First-principles data

| compound | space group | system | method | work function [eV] |
|---|---|---|---|---|
| CSb2Sc4 | I4/mmm, no. 139 | (001) face | r2SCAN | 2.99 |
| full-Heusler Co2FeGa | - | (210) face | r2SCAN | 4.33 |